Simulation summary

At the r2SCAN+U level, Li2NiO2 in P-3m1 shows a nearest-neighbour bond length d(Li–O) of 1.89 Å and a nearest-neighbour bond length d(Ni–O) of 2.14 Å.